Calculated properties

fcc Rh symmetric tilt Σ5 (310)/[001] GB with Mo solute, 1 solute atom per 0.91 nm² by r2SCAN (remark: this method missed its lab check) → segregation energy at the most stable site, relative to a substitutional site in bulk Rh (negative = favorable segregation) -0.21 eV